DFT results

Formula & Symmetry & Method & Result \\
\hline
BiLa2NaSe2 & P-3m1, trigonal & rev-vdW-DF2 & crystal density 6.00 g cm⁻³; decomposition energy (negative if stable) 20 meV atom⁻¹ \\
V2Nb2Ta4LaSr7O24 & C2, monoclinic & r²SCAN & crystal density 6.91 g cm⁻³; decomposition energy (negative if stable) 42 meV atom⁻¹; cohesive energy per atom 6.64 eV per atom; total density of states (TDOS) at E_F 0.09 per eV per atom \\